Computed values

At the r2SCAN with half a core hole level, an O atom (neighbours Ga at 1.83 Å (which has 4 O), Zn at 1.98 Å (4 O), In at 2.16 Å (5 O), Zn at 2.49 Å (5 O)) in underdense amorphous InGaZnO₄ of density 5.53 g/cm³ (pristine structure from quench run 6, 1 eV line broadening, absolute energy scale set by the measured peak of ZnO) (remark: not checked against measurements; a learned potential made the glass) shows a peak cross-section of the O K-edge absorption (1st of 2 peaks) of 1.14 Mb and a peak cross-section of the O K-edge absorption (2nd of 2 peaks) of 0.92 Mb.